First-principles data

## NaLiCrO4 (sodium lithium chromium oxide) in Cmcm, No. 63
PBE+U results
remark: doubtful: it includes the strain energy of another functional's geometry
formation energy referenced to the Cmcm phases of Na2CrO4 and Li2CrO4: -5.497 meV/atom